Calculated properties

thermal ALD of Mo on Mo(110) from Mo((CH3)3CN)2Cl2, then O2, doses: 10 Pa for 2 s then 100 Pa for 10 s, with 5 s purges / a mean-field microkinetic model on r²SCAN+rVV10//rev-vdW-DF2 (worse than guessing on published processes) (remark: this model missed its lab check; the model has no sink for the precursor's carbon, so any that stays limits growth; saturation is unsure, as dense layers rebuild the surface; no growth of Mo, with solid C favoured; that may be false, as this functional puts deposition too far uphill) / net growth per cycle (GPC) of Mo at 100 °C 0.00 atoms/nm² / net growth per cycle (GPC) of Mo at 300 °C 0.00 atoms/nm²
thermal AB-cycle ALD of Mo3Si (A = MoOCl4, B = Si3H8) on Si-terminated Mo3Si(110), doses: 10 Pa for 2 s then 100 Pa for 10 s, with 5 s purges / a mean-field microkinetic model on rev-vdW-DF2 (worse than guessing on published processes) (remark: this model missed its lab check; some by-products' volatility is assumed; saturation is unsure, as dense layers rebuild the surface; by-products leave only because the model's crowding weakens their binding; self-limited growth, off the film's composition; the amount may depend on the film's assumed reach) / net growth per cycle (GPC) of Mo at 300 °C 1.8 atoms/nm² / net growth per cycle (GPC) of Si at 300 °C 3.7 atoms/nm² / net growth per cycle (GPC) of Mo at 400 °C 1.8 atoms/nm² / net growth per cycle (GPC) of Si at 400 °C 3.5 atoms/nm²
thermal AB-cycle ALD of MoSi2 (A = MoF6, B = SiH3CH3) on Si-terminated tetragonal MoSi2(112), doses: 10 Pa for 2 s then 100 Pa for 10 s, with 5 s purges / a mean-field microkinetic model on optB88-vdW//rev-vdW-DF2 (worse than guessing on published processes) (remark: this model missed its lab check; some by-products' volatility is assumed; saturation is unsure, as dense layers rebuild the surface; self-limited growth, off the film's composition) / net growth per cycle (GPC) of Mo at 200 °C 1.1 atoms/nm² / net growth per cycle (GPC) of Si at 200 °C 0.00 atoms/nm²